Simulation summary

1. Ba2Zn2ClF7 (P21/m): HSE06 enthalpy of formation -3.13 eV per atom
2. Sr2Pd2Bi3 (C2/m): r²SCAN+rVV10 enthalpy of formation -0.65 eV per atom
3. Sc2SiSe (R-3m, #166): r²SCAN+rVV10 enthalpy of formation -1.34 eV per atom
4. C5H9ON (P21/c, #14): r²SCAN+rVV10 enthalpy of formation -0.28 eV per atom
5. UAu4 (I4/m): r2SCAN enthalpy of formation -0.37 eV per atom
6. Th3Sb4 (I-43d, #220): r²SCAN+rVV10 enthalpy of formation -1.11 eV per atom
7. strontium arsenate (R-3c, #167), no spin: r2SCAN enthalpy of formation -2.52 eV per atom [lab value: Sr3(AsO4)2 (R-3m): formation enthalpy = -3317.1 kJ/mol, or -2.6446 eV/atom (298 K)]
8. calcium orthotellurate (R-3, #148): HSE06 enthalpy of formation -2.45 eV per atom
9. Tl8HfTi7W8O40F8 (Cm, #8): r²SCANh enthalpy of formation -2.58 eV per atom
10. AlIrO4 (P21/c, #14): r2SCAN enthalpy of formation -1.87 eV per atom
11. calcite-type strontium carbonate (R-3c, #167): HSE06 enthalpy of formation -2.34 eV per atom [lab value: SrCO3 (strontianite, Pnma): formation enthalpy = -1218.7 kJ/mol (298 K)]
12. Heusler LuCu2In (Fm-3m), no spin: r2SCAN enthalpy of formation -0.35 eV per atom
13. Cs2SiSe4 (C2/m, #12): r²SCAN+rVV10 enthalpy of formation -1.04 eV per atom
14. RhCu3 (I4/mmm, #139): r2SCAN enthalpy of formation 0.04 eV per atom
15. Sc2PtGe (Amm2, #38): r2SCAN enthalpy of formation -1.13 eV per atom
16. Nb36ZnGa17C18 (P-6m2, #187): r2SCAN enthalpy of formation -0.60 eV per atom